crystal & symmetry & case & theory & remark & result \\
\hline
monoclinic Eu$_{4}$Hf$_{13}$N$_{21}$ & C2/m, #12 & neutral N vacancy (V$_{\mathrm{N}}$), N-rich & DFT-r2SCAN & - & energy of formation 0.5 eV \\
monoclinic CsSc$_{5}$Hf$_{2}$Te$_{12}$ & C2/m, #12 & - & r²SCAN+rVV10 & - & shear modulus of elasticity 15 GPa; Young's modulus (Y) 37 GPa \\
Ca2PbSnSi2O10 & P21/c & - & DFT-r2SCAN & - & E$_{form}$ -2.6 eV/atom \\
GaAl2Sb3 & I-4m2 & (112) surface & DFT-r2SCAN & - & specific surface energy 0.7 J m⁻² \\
orthorhombic ZnBeGeSiN$_{4}$ & Pmc2$_{1}$, #26 & - & derived from a search for surface states (r²SCAN) & - & semilocal E$_{g}$(surface)/E$_{g}$(bulk) 95 % \\
CuPS & Pnma & - & DFT-r2SCAN & - & crystal density 4.05 g/cm3; signed distance to the hull of all other phases (positive above) 3 meV/atom; cohesive energy (E$_{coh}$) 3.71 eV/atom \\
tetragonal Y$_{2}$BiSb & P4/mmm, #123 & slab: large & RPBE & - & hydrogen adsorption energy calculated with the RPBE functional 0.75 eV; RPBE-calculated adsorption energy E$_{ads}$ for CO -0.47 eV; RPBE adsorption energy of H relative to that of CO 1.22 eV \\
tetragonal Ni$_{4}$Cu$_{20}$Be$_{22}$PbSn & P4mm, #99 & - & DFT-r2SCAN & the magnetic order is undecided & magnetic moment per atom 0.0 Bohr magnetons per atom \\